HfTe (P4/nmm, No. 129) by r2SCAN+D4 -> G 34 GPa, Young's modulus E 82 GPa
MnV2O6 (Pbcn) by r2SCAN+U -> ρ_calc 4.52 g cm⁻³, energy relative to competing phases 13 meV atom⁻¹